Simulation summary

Calculations on In$_{2}$NiCu (P4/mmm, No. 123) (fixed Mg$_{2}$NiCu cell) with r2SCAN yield a phonon resistivity ρ$_{ph}$ perpendicular to c at T = 300 K of 5.870 μΩ cm, a ρ$_{ph}$(300 K) along c of 6.094 μΩ cm, an electron-phonon mass enhancement parameter λ of 0.245 and an electronic mean free path ℓ at 300 K of 22.47 nm.